Computed values

HSE06 predicts that Zr7NbNi (space group Fmm2) (remark: doubtful: the cell and its end members may not have kept one structure) has a formation energy referenced to the I4/mmm phases of Zr8Ni and Nb8Ni of 51.78 meV/atom.